Computed values

[harmonic transition-state theory on rev-vdW-DF2] the reaction CHCCHCHC* → CHCCH* + CHC* on N-terminated ε-TaN(10-11) (remark: this method missed its lab check on barriers; the barrier may be far too high, as the path may not begin at the reactant's lowest pose): log10 kf(200 °C) in s⁻¹ = 3.8, log10 kf(300 °C) in s⁻¹ = 5.6, log10 kf(400 °C) in s⁻¹ = 6.8, 300 °C reverse rate constant per site at unit coverages, log10(k/s⁻¹) = 2.4